First-principles data

compound; space group; case; theory; remark; result
the Σ61 (650)[001] symmetric tilt grain boundary in fcc Rh; -; -; RPBE; "the same calculation in r2SCAN missed its lab check; a lower structure may exist; may depend on the cell's size"; σGB (grain boundary energy) 0.978 J/m2
Σ13 (31-40) twin boundary in WC-type TaN; -; -; r2SCAN + Landauer transport; "this method missed its lab check on pure metals' clean boundaries; a lower structure may exist; sensitive to the cell, as the crystal has few channels"; "area-normalized resistance 905 fΩ m²; R̄ 96.9 %; Landauer–Büttiker conductance per unit area 0.001071 ×10¹⁵ S/m²"
amorphous SiO2 with 4.1 OH per nm²; -; "C atom (in C16H41HfN4; bonded to 3 H and C; C-C 1.52 Å) of reacted Hf(NEt2)4 (turned into C16H41HfN4 (with H from the slab, on O)), coverage 0.34 per nm²"; r2SCAN+rVV10; "one small patch, and a learned potential made the glass; the surface is metastable, as it has a lower form; other products may be lower"; "interatomic distance between bonded C and H atoms 1.09 Å; vertical position with respect to the top non-H surface atom prior to adsorption -2.2 Å"
fluorosilicate glass (SiOF) with 7% F (modelled as Si36F8O68); -; reaction Si-F + H2O → Si-OH + HF of one molecule with one Si-F bond, at one 1.58 Å bond picked for a low product, with the attacked Si bonded to 1 F and 3 O, and the leaving F to 1 Si; r2SCAN+rVV10; "this method missed its lab check on reaction energies; the glass is a bond-switching model"; energy change on reaction (starting from the free gas and the empty glass, by-product lost to the gas phase, negative if energetically favoured) 0.25 eV
initially bare Si(100), with buckled dimers (p(2×2)), after adsorbing 6.8 F per nm²; -; removal of one surface atom as SiF(g), 1.18 nm² cell; rev-vdW-DF2//r2SCAN+rVV10; "not checked against measurements; an upper bound"; removal energy at the easiest site found, with any ligands taken from the surface 5.54 eV
amorphous InGaZnO_x (In/Ga/Zn molar ratio 10/1/1); -; In atom (bonded to 6 O at 2.15 to 2.32 Å), no defects, quench #1; LAK on r2SCAN geometries; "such values missed their lab check, which had only other elements; a learned potential made the glass; the sign means little, as η is near 1"; QCC C_Q for In-115 137 MHz
bare Pt(111) surface; -; "C atom (in C3H9Si; bonded to 3 H and Si; one of 3 alike) of reacted SiMe3Cl (split into C3H9Si (on Pt) and Cl (on Pt)), surface concentration Γ = 0.94 nm⁻²"; r2SCAN ΔSCF on r2SCAN+rVV10 geometries; "its lab check passed, but had no case like this; other products may be lower"; C 1s XPS peak position on a Fermi-referenced binding-energy scale calibrated with one measured line 282.90 eV
pristine Ru(0001); -; "reaction MoCl5 → MoCl4* + Cl* at a full inhibitor layer of butanal (bound by butanal → C4H7O* + ½ H2; 3.8 per nm²), less one molecule per cell,, cell footprint 1.57 nm², gas pressure set to 10 Pa"; transition-state theory on optB88-vdW//r2SCAN+rVV10; "not checked against measurements; from a constrained structure, not a true saddle; the inhibitors move aside, over an unknown barrier; with estimated vibrations"; "Arrhenius activation energy for reaction from the adsorbed state (400 °C) 0.24 eV; log10 of the surface reaction rate constant relative to the adsorbed state, k in s⁻¹, T = 400 °C 11.4; decadic logarithm of the reverse reaction rate constant, k in s⁻¹, at 400 °C 11.6; log10 of forward reaction events per site per second at 400 °C, disregarding the reverse reaction 4.1"
the reaction MoO2(acac)2* + O* → MoO2(acac)* + CH3C(O)2CHC(CH3)O* on Mo(321); -; acac: acetylacetonate; r2SCAN+rVV10//rev-vdW-DF2; "the same calculation in rev-vdW-DF2 missed its lab check; the barrier may be far too high, as the path may not begin at the reactant's lowest pose; only an estimate, as no saddle converged"; transition-state energy relative to the separately adsorbed reactants 2.38 eV
Cl_O defect in melt-quenched amorphous InGaZnO₄ (quench rate: 3 K/ps); -; where the host O had bonds of 1.84 Å to Ga and 2.06 and 2.12 Å to In, Fermi level at the bottom of the conduction band, with respect to 1/2 Cl₂ and 1/2 O₂; r²SCAN; "a learned potential made the glass; not checked against measurements; one site in one model; the ion has left its site, so it's more like an interstitial near a neutral vacancy; includes a lasting rearrangement of the glass"; defect formation energy, q = -1 3.82 eV
silicon–carbon bond cleavage by HF under aqueous conditions for SiC or SiCO modeled as the cluster Si(OH)₃-CH₂SiH₃; -; 2 additional explicit water molecules, 1 M etchant, dissociative pathway; r2SCAN-D4/SMD//B3LYP-D4; this method missed its lab check; "ΔG‡(25 °C, largest rise from reactants or any earlier minimum) 139.8 kJ mol⁻¹; log10 of the Eyring rate constant per bond (s⁻¹) at 25 °C and 1 M etchant -11.7"
hydroxylated (1̄11) surface of monoclinic HfO₂ with 2.3 terminal and 2.3 bridging OH groups per nm²; -; "C atom (in C8H13HfO; bonded to 3 H and O) of the adsorbed product of the step O-H* + Hf(MeCp)2Me(OMe) → O-Hf(MeCp)Me(OMe)* + MeCpH, surface concentration Γ = 0.76 nm⁻²"; PBEsol ΔSCF on r2SCAN+rVV10 geometries; "its lab check passed, but had no case like this; the product may have lower forms"; C 1s XPS binding energy referred to the vacuum level of the surface before adsorption and calibrated to a single measured peak 291.25 eV
orthorhombic TiSi; Pnma; nitrogen at an interstitial site; LAK + defect scattering theory; "not checked against measurements; only the initial slope, as a whole at.% may add far less"; direction-averaged residual resistivity per atomic percent in the dilute limit 82.9 μΩ cm per at.%
amorphous In-Ga-Zn oxide (In:Ga:Zn = 2:2:1); -; "Zn atom (neighbours O at 1.89 and 1.97 Å; H at 1.59 Å; nearest metal Ga at 3.01 Å; 1.59 Å from the defect) at interstitial H (charge -1; as H on metal; nearest metals Zn at 1.6 Å, In at 2.3 Å, In at 2.6 Å, Ga at 3.4 Å and In at 3.6 Å)"; HSE06 ΔSCF on r2SCAN geometries; "not checked against measurements; a learned potential made the glass; usually not the lowest form at this charge; without the cell's charged background, about 0.2 eV higher per unit of positive charge"; Zn 2p binding energy relative to the average for zinc in the defect-free film 0.73 eV
4H-SiC; P6₃mc; silicon–carbon divacancy, 4H polytype, charge 0, spin 1, on the hexagonal site of Si and the quasi-cubic site of C, about Cs symmetry, nucleus: Si with 4 C at 1.83 to 1.90 Å, 1.83 Å from the atom with the most spin, mean of 2 alike; HSE; "the ground state is unsure; the isotropic part lacks core polarization"; "isotropic hyperfine constant a(²⁹Si) 9.65 MHz; ²⁹Si dipolar hyperfine coupling T (A∥ = a_iso + 2T) -0.38 MHz"
a Si dangling bond (backed by two Si and one O) near the interface of HfO2/SiO2 on Si(001); -; 0.6 Å into the Si from interface 1, the upper (001) face of Si against SiO2, total charge 0, reaction: Si• + HCl → Si-Cl + H; r2SCAN+rVV10; "one path at one site in one model; the released atom ends up bonded, not free; not checked against measurements"; energy barrier from the initial state to the transition state 0.45 eV
freestanding ZrO₂ membrane with (011) faces and 8 cation layers, derived from the monoclinic P21/c polymorph; -; each surface carrying 3 added NH₃ per 38 Å²; r2SCAN+rVV10; not checked against measurements; "interlayer spacing between cation layers 1 and 2 (numbered from the surface, averaged over both faces) 1.507 Å; interlayer spacing between cation layers 2 and 3 (numbered from the surface, averaged over both faces) 2.158 Å; interlayer spacing between cation layers 3 and 4 (numbered from the surface, averaged over both faces) 1.554 Å; interlayer spacing between cation layers 4 and 5 (numbered from the surface, averaged over both faces) 2.156 Å"
β-Si3N4; P63/m; Ge on Si's site next to a vacancy of N, on the N site with 3 Si neighbours at a mean 1.73 Å, net spin 1 μB at charge 0 and 0 μB at charge -1, in a metastable form at charge -1; HSE; "from an extrapolated curve; such barriers missed their lab check, and real ones can be far lower"; classical hole trapping barrier from configuration-coordinate potential energy curves, defect charge -1 before capture 1.16 eV
gas-phase dissociation Si(NMe2)2(OMe) → Si(NMe2)2 + OCH3; -; -; r2SCAN-D4//ωB97X-D3(BJ); not checked against measurements; bond dissociation energy (BDE) at 0 K 2.94 eV
GaN; -; pair made of a missing gallium atom and a substitutional indium impurity at the gallium site, in the energetically most favorable arrangement on its migration route; GGA-PBEsol; "a rival form or path lies close; not checked against measurements"; "relaxation volume (charge state -3, electron reservoir at the VBM) 11.0 Å³; Ω_rel for q = -3 with EF at the conduction-band minimum -5.8 Å³"
an isolated pair of neutral Cr and Kr atoms; -; lowest electronic state found, classical scattering by the repulsive part of the potential, by centre-of-mass energy; scalar-relativistic LDA; not checked against measurements; "transport cross section at 100 eV 3.98 Å²; transport cross section at 300 eV 2.42 Å²; transport cross section at 1000 eV 1.27 Å²; transport cross section at 3000 eV 0.624 Å²"
gas-phase reaction TiF4 → TiF3 + F; -; -; ωB97M-V//PBE0-D3(BJ); -; "BDE_298 541.7 kJ mol⁻¹; reaction free energy at 298 K and 1 bar 496 kJ mol⁻¹; reaction free energy at 500 K and 1 bar 465 kJ mol⁻¹; reaction free energy at 700 K and 1 bar 435 kJ mol⁻¹"
substrate-free Hf₀.₅Zr₀.₅O₂ film with a thickness of 10 cation layers, cut parallel to the (110) plane of the polar Pca21 crystal; -; [001] polar axis, Hf and Zr on alternating atomic planes, pristine surfaces; LDA on r2SCAN+rVV10 geometries; not checked against measurements; "γ_surf (mean of both faces) 1.79 J/m2; E_rel (reference: bulk monoclinic P21/c) 454.4 meV per cation; ΔE_bulk of the parent phase relative to the m-phase (P21/c) 43.9 meV per cation; abs. face-to-face vacuum-level offset 0.01 eV"
amorphous In-Ga-Zn oxide (In:Ga:Zn = 3:1:1); -; "O atom (bonded to 3 In and 1 Ga; 2.72 Å from the defect) at interstitial H (charge -1; as a hydroxyl; nearest metals Zn at 2.3 Å, Zn at 2.4 Å, Ga at 2.5 Å, Ga at 2.6 Å and In at 2.6 Å)"; LAK on r2SCAN geometries; "such values missed their lab check; a learned potential made the glass; it may ionize in a larger cell; metals trap two of the electrons, and in HSE06 such forms are almost never as stable as charge +1; the sign means little, as η is near 1"; ¹⁷O quadrupole coupling C_Q (eQV_zz/h) -2.21 MHz
gas-phase reaction [Mg(OH)2]2 → 2 Mg(OH)2; -; -; a collision-limit estimate on PBE0-D3(BJ); not checked against measurements; "upper-bound log10 k(p→∞) at 200 °C, with k in s⁻¹ -12.3; upper-bound log10 k(p→∞) at 300 °C, with k in s⁻¹ -6.9; upper-bound log10 k(p→∞) at 400 °C, with k in s⁻¹ -3.1"
cubic GaP; F4̄3m; P-site C at the (111) ISF, q = -1, with respect to the same defect in the bulk on the polar fault's low-energy side; PBEsol on rescaled r2SCAN geometries (VASP); "not checked against measurements; uncertain by about 0.005 eV from the potential step across the fault"; "relative energy of the site in a hexagonally stacked layer 0.4 Å from the fault centre towards the anion-terminated face 0.050 eV; site energy ΔE in a hexagonal (h) stacking environment, 2.8 Å from the centre of the planar defect towards the cation-terminated face 0.034 eV; site energy at 5.9 Å from the fault center toward the cation face (cubic stacking) 0.002 eV"
an adlayer of CHC on Al-terminated Al3Ta(110); -; 1.4 nm² cell; r2SCAN+rVV10//rev-vdW-DF2; "not checked against measurements; the surface itself rearranges; at best metastable in rev-vdW-DF2"; ΔEf per adsorbate at 11.5 nm^-2 vs. CH₄(g) and H₂(g), mean 4.04 eV
monoclinic ordered In₀.₁₂₅Al₀.₈₇₅N; Cm; argon at an interstitial site, alloy with an ordered atomic arrangement; HSE; "the carriers may be the host's own; a lower state may be missing; this method missed its lab check on levels"; "ZPL of the conduction-band-to-defect transition (initial charge state +1) 2.52 eV; relaxation energy for electron capture in charge state +1 0.87 eV; mean energy of the phonons coupled to electron capture by a center of charge +1 81 meV; classical electron capture barrier ΔEb (initial charge +1) 0.78 eV; vertical emission energy for radiative electron capture by the +1 state 1.65 eV; PL band width W(300 K) for electron capture by the +1 state 0.65 eV"
orthorhombic antipolar ZrO₂ (space group No. 61, Pbca) containing titanium on 6.25% of its cation sites; -; film constrained in plane to the (001) net of the polar phase, biaxially strained by -2%, own lowest-energy orientation, alloy modeled by one Zr₃₀Ti₂O₆₄ SQS; r2SCAN+rVV10; not checked against measurements; energy difference from the polar Pca2_1 film, E − E_film(Pca2_1) -34.9 meV per formula unit
+2 charge state of the peroxide created when holes self-trap in amorphous 5:1:6 In-Ga-Zn oxide; -; average of sites at the valence band top, EF set to the conduction band minimum, perfect film as the energy zero; DD-PBE0; "a learned potential made the glass; not checked against measurements, and a related check on crystals missed"; defect formation energy, q = +2 3.47 eV
AlN; -; substitutional manganese impurity at the aluminum site, 300 K, defect conc. 1E20/cm3, q = -1, 5 unpaired e⁻, relaxation-time approx., excl. free-carrier scattering; HSE06 (partly with r2SCAN force constants) + T-matrix and Boltzmann transport; "the same calculation in r2SCAN missed its lab check on dopants that give free carriers; the defect's scattering is probably a little low; leaves out scattering by the defect's spin or reorientation"; "frequency up to which the spectral thermal conductivity integrates to 50% of κ_lat 3.3 THz; phonon MFP at 50% thermal conductivity accumulation 490 nm"
tetragonal Al₃Ru₂; I4/mmm; chlorine trapped by the ruthenium vacancy, Cl coordinated by 4 Ru and 5 Al, one Al displaced from its site onto the Ru sublattice, vacancy formation energy included, Cl referenced to Cl₂ gas and removed Ru to elemental Ru; RPBE on rescaled r2SCAN geometries; not checked against measurements; "solution energy without ZPE correction 4.00 eV; solution energy E_sol with r²SCAN ZPE 4.04 eV"